Simulation summary

compound, symmetry, theory, remark, ΔH_f [eV atom⁻¹]
tetragonal NbMoCu2Al4, P-4m2, HSE06, -, -0.18
tetragonal TaAsO5, P4/nmm, vdW-DF2, doubtful: it includes the strain energy of another functional's geometry, -2.04